Computed values

r2SCAN+rVV10 gives the (031) facet of Pt₇Cu₅ intermetallic (Pmm2) a surface formation energy of 2.08 J m⁻².

r2SCAN meta-GGA gives the (101) facet of Pr₂Rh₂Cu intermetallic (C2/c) a surface formation energy of 1.13 J m⁻².

r2SCAN+rVV10 gives the (102) facet of Hg₂CdZnS₄ (mercury cadmium zinc sulfide) (I-42m) a surface formation energy of 0.48 J m⁻².

r2SCAN+rVV10 gives the (100) surface of LaInO (P4/nmm) a surface formation energy of 0.81 J m⁻².

r2SCAN meta-GGA predicts that the (10-10) facet of MoRu₃ intermetallic (P-6m2) has a surface formation energy of 2.81 J m⁻².

r2SCAN meta-GGA gives the K₅Sb₂P₂ (201) surface (C2/m) (remark: perhaps lowered by a distortion) a surface formation energy of 0.28 J m⁻².

r2SCAN meta-GGA predicts that the FeSi-type OsSi (201) surface has a surface formation energy of 2.42 J m⁻².

r2SCAN+rVV10 gives the (110) facet of AgZnGaTe₃ (silver zinc gallium telluride) (P-4) a surface formation energy of 0.40 J m⁻².

r2SCAN meta-GGA predicts that the Ho₄BS₃ (01-18) surface (R-3m) has a surface formation energy of 0.86 J m⁻².

r2SCAN meta-GGA predicts that the (211) surface of Ta4Ir5 (I4/mmm) has a surface formation energy of 2.89 J m⁻².

r2SCAN meta-GGA gives the (001) facet of Nb₃P (niobium phosphide) (P4₂/n) a surface formation energy of 2.43 J m⁻².

r2SCAN+rVV10 gives the spinel HgIn₂S₄ (100) surface a surface formation energy of 0.56 J m⁻².